Simulation summary

K3ZnF5 in I4/mcm
functional: HSE06
theoretical band gap E$_{g}$: 6.53 eV